Simulation summary

Sn2ZrTiO6 (tin zirconium titanium oxide) (P4mm, tetragonal) by PBE (remark: doubtful) → lattice constant c 9.211 Å
Ba2TiSi2O8 (P4bm, tetragonal), -2.25% (100) biaxial strain by LDA → lattice constant c 4.994 Å, density 4.724 g/cm³, mean distance to the nearest neighbour 1.773 Å, shortest distance from Si to its first shell of neighbours 1.584 Å, longest distance from Si to its first shell of neighbours 1.651 Å, strain normal to the (100) plane 1.821 % [measured: unstrained Ba2TiSi2O8 (fresnoite, P4bm): a = 8.518, c = 5.211 Å (single crystal, X-ray diffraction), density = 4.45 g/cm³ (single crystal)]
SrMg2N2 (P4mm), -1% uniaxial strain along [100] by PBEsol → lattice constant c 5.701 Å, density 3.390 g/cm³, mean distance to the nearest neighbour 2.144 Å, shortest distance from N to its first shell of neighbours 2.028 Å, longest distance from N to its first shell of neighbours 2.224 Å, mean transverse strain 0.146 %
yttrium orthotantalate (Pmn21, orthorhombic) by PBEsol (remark: doubtful) → lattice constant c 9.967 Å, mean distance from the Y site to its 5 nearest neighbours 2.185 Å